Compound	Theory	Remark	Reaction energy for separately adsorbed reactants and products [eV]
H loss from CH$_3$C(CH)CH$_2$* to give CH$_3$C(CH)CH* and H* on the Si-terminated (10-11) facet of hexagonal-phase MoSi$_2$	rev-vdW-DF2	not checked against measurements	-0.48
*SiHF$_3$ → *SiHF$_2$ + *F on C54-TiSi$_2$(111) (Si-terminated)	RPBE//rev-vdW-DF2	not checked against measurements; a pose with a barely broken bond is lower	0.27